Calculated properties

PW6B95-D3(BJ) on a saddle from the learned potential OrbMol-v2 predicts that the gas-phase ligand exchange Ti(N(CH3)2)2Cl2 + AlH3 → TiH(N(CH3)2)2Cl + AlH2Cl (remark: not checked against measurements; DFT didn't confirm this saddle) has a ΔE$_{el}$(separated reactants → TS) for step 1 of 2 on the singlet potential energy surface of -80.3 kJ mol⁻¹. ωB97M-V on a saddle from the learned potential OrbMol-v2 predicts that the gas-phase protolysis RhHCl2 + H2 → RhH2Cl + HCl (remark: not checked against measurements; DFT didn't confirm this saddle) has a triplet-path TS energy relative to the isolated reactants (electronic, no ZPE) of 65.4 kJ mol⁻¹. ωB97M-V on a saddle from the learned potential OrbMol-v2 gives the gas-phase ligand exchange Mo(CH2CHCH2)Cp(CO)2 + SiH2I2 → MoCpI(CO)2 + SiH2ICH2CHCH2 (remark: not checked against measurements; DFT didn't confirm this saddle) a singlet TS electronic energy with respect to the isolated reactants of 96.2 kJ mol⁻¹. r2SCAN-D4 on a saddle from the learned potential OrbMol-v2 gives the gas-phase protolysis Ni(EtCp)2 + HCl → Ni(EtCp)Cl + EtCpH (EtCpH: 1-ethylcyclopentadiene) (remark: not checked against measurements; DFT didn't confirm this saddle) a triplet-path TS energy relative to the isolated reactants (electronic, no ZPE) of 27.5 kJ mol⁻¹. PBE0-D3(BJ) on a saddle from the learned potential OrbMol-v2 gives the gas-phase ligand exchange Nb((CH3)3CN)(N(CH3)2)3 + SiH(CH3)3 → NbH((CH3)3CN)(N(CH3)2)2 + Si(CH3)3(N(CH3)2) (remark: not checked against measurements; DFT didn't confirm this saddle) a singlet TS electronic energy with respect to the isolated reactants of 31.3 kJ mol⁻¹. PBE0-D3(BJ) on a saddle from the learned potential OrbMol-v2 predicts that the gas-phase abstraction Co(tmeda)Cl2 + Cl → Co(CH3N(CH2)CH2CH2N(CH3)CH3)Cl2 + HCl (tmeda: tetramethylethylenediamine) (remark: not checked against measurements; DFT didn't confirm this saddle) has a triplet-path TS energy relative to the isolated reactants (electronic, no ZPE) of -1.0 kJ mol⁻¹. ωB97M-V on a saddle from the learned potential OrbMol-v2 predicts that the gas-phase insertion B(CH3)3 + SiCl2 → CH3B(CH3)SiCl2CH3 (remark: not checked against measurements; DFT didn't confirm this saddle) has a singlet TS electronic energy with respect to the isolated reactants of -13.2 kJ mol⁻¹. PW6B95-D3(BJ) on a saddle from the learned potential OrbMol-v2 predicts that the gas-phase conversion of Pt(NH$_{2}$)F$_{5}$ to Pt(NH$_{2}$)$_{2}$F$_{4}$ via protonolysis by NH$_{3}$ with release of HF (remark: not checked against measurements; DFT didn't confirm this saddle; strong spin-orbit coupling is left out) has a singlet TS electronic energy with respect to the isolated reactants of -11.7 kJ mol⁻¹. PW6B95-D3(BJ) on a saddle from the learned potential OrbMol-v2 gives the gas-phase addition OsO4 + BCl3 → OsO3(BCl2O)Cl (remark: not checked against measurements; DFT didn't confirm this saddle) a ΔE$_{el}$(separated reactants → TS) for step 2 of 2 on the singlet potential energy surface of 41.1 kJ mol⁻¹. r2SCAN-D4 on a saddle from the learned potential OrbMol-v2 predicts that gas-phase SiH$_{4}$ activation by Cu(acac) leading to the oxidative addition product CuH(SiH$_{3}$)(acac) (acac: acetylacetonate) (remark: not checked against measurements; DFT didn't confirm this saddle) has a triplet TS1 electronic energy versus separated reactants, 2-step path of 165.2 kJ mol⁻¹ and a triplet TS2 electronic energy versus separated reactants, 2-step path of 192.0 kJ mol⁻¹. ωB97M-V on a saddle from the learned potential OrbMol-v2 predicts that the vapor-phase conversion of RhCl(CO) into RhCl₃(CO) via Cl₂ oxidative addition (remark: not checked against measurements; DFT didn't confirm this saddle) has a triplet-path TS energy relative to the isolated reactants (electronic, no ZPE) of 15.8 kJ mol⁻¹. PBE0-D3(BJ) on a saddle from the learned potential OrbMol-v2 gives the homogeneous gas reaction in which TaH$_{2}$(CH$_{3}$O)$_{3}$ and SiH$_{4}$ swap ligands to yield TaH$_{3}$(CH$_{3}$O)$_{2}$ and SiH$_{3}$OCH$_{3}$ (remark: not checked against measurements; DFT didn't confirm this saddle) a singlet TS electronic energy with respect to the isolated reactants of 6.0 kJ mol⁻¹.